Calculated properties

r²SCAN predicts that NbNi4P16 (C2/c) has an atomic volume of 14.8 Å3/atom. r²SCAN+rVV10 gives Tl3BiSe4 (R-3m) an atomic volume of 28.4 Å3/atom. r²SCAN predicts that Ti3ZnC (Cmcm) has an atomic volume of 14.0 Å3/atom. r²SCAN+rVV10 predicts that C14H15NO3S (P21) has an atomic volume of 9.6 Å3/atom.